First-principles data

With DFT-HSE06, we obtain for a vacant O site with F introduced at the defect near the boundary between HfO2 and (001)-oriented Si (6.5 Å from the upper (001) face of Si, interface 1, into amorphous HfO2) (remark: one site in one model; not checked against measurements) an Eb(F) at constant q = +1 (vs. free F atom, Eb > 0 means bound) of 6.60 eV and a dissociation energy to release a free F atom with the Fermi level at the CBM of Si (positive if bound) of 6.60 eV.
Calculations on a near-interface Ge DB (three Ge back bonds) with extra F in GeO2/Ge(001) (z = 1.4 Å into Ge, with z = 0 at interface 2) with DFT-r2SCAN (remark: one site in one model; the site was built around H, so may be tight; a lower structure may be missing; not checked against measurements) yield an Eb(F) at constant q = 0 (vs. free F atom, Eb > 0 means bound) of 4.29 eV, a binding energy relative to an isolated F atom with the Fermi level at the Ge valence band maximum (positive = bound) of 4.22 eV, an E_bind (isolated F atom reference, EF = EV + Eg/2 of Ge, > 0 if bound) of 4.09 eV and a dissociation energy to release a free F atom with the Fermi level at the CBM of Ge (positive if bound) of 3.96 eV.
With DFT-HSE06, we obtain for an N dangling bond + F, backed by two Si, near the interface of Si3N4 on polar GaN faces (1.8 Å from the N-face GaN (000-1) interface (interface 2) into the amorphous Si3N4) (remark: one site in one model; the site was built around H, so may be tight; a lower structure may be missing; a nearby site is lower; a lower state of another sort isn't counted; not checked against measurements) an Eb(F) at constant q = 0 (vs. free F atom, Eb > 0 means bound) of 2.20 eV.
With DFT-HSE06, we obtain for an O vacancy with added F near the interface of SiO2 on the polar faces of 4H-SiC (depth 0.7 Å from interface 2 into amorphous SiO2, 4H-SiC C face (000-1)) (remark: one site in one model; its depth differs with its charge; not checked against measurements) an Eb(F) at constant q = 0 (vs. free F atom, Eb > 0 means bound) of 4.58 eV, an Eb(F) at constant q = -1 (vs. free F atom, Eb > 0 means bound) of 6.76 eV, a binding energy relative to an isolated F atom (positive if bound) with the Fermi level at the 4H-SiC valence band maximum of 4.58 eV, a binding energy relative to an isolated F atom with the Fermi level at midgap of 4H-SiC (positive = bound) of 4.58 eV and a BE w.r.t. free F atom (positive = bound, EF at 4H-SiC CB edge) of 5.92 eV.
With DFT-r2SCAN, we obtain for an N vacancy with added F near the Al2O3/GaN(0001) interface (1.5 Å deep in GaN, interface 1, Ga-face (0001) GaN/Al2O3) (remark: one site in one model; the defect moves or rebonds away from this site; includes a wider rearrangement of the stack; a lower state of another sort isn't counted; not checked against measurements) a binding energy relative to an isolated F atom (positive if bound) with the Fermi level at the valence band maximum of GaN of 3.43 eV.
With HISS, we obtain for an O vacancy with added F near the interface of amorphous ZrO2 on amorphous Al2O3 (1.9 Å into the amorphous Al2O3 from interface 1) (remark: one site in one model; a lower structure may be missing; not checked against measurements) a binding energy Eb referenced to an isolated F atom, positive for a bound state, for the Fermi level at the valence band maximum of amorphous ZrO2 of 0.82 eV and an E_bind of F (isolated-atom reference, positive = stable against loss of the atom), EF at mid-gap of amorphous ZrO2 of 3.75 eV.
Calculations on the nitrogen vacancy with an added fluorine atom near the interface of SiO2 deposited on the polar faces of GaN (1.3 Å deep in GaN, interface 1, Ga-face (0001) GaN/SiO2) with DFT-r2SCAN (remark: one site in one model; the defect moves or rebonds away from this site; includes a wider rearrangement of the stack; a lower state of another sort isn't counted; its rebonding leaves an atom further out short of a bond; not checked against measurements) yield a binding energy relative to an isolated F atom (positive if bound) with the Fermi level at the valence band maximum of GaN of 3.20 eV and an energy released on binding a free F atom with the Fermi level in the middle of the GaN band gap of 4.38 eV.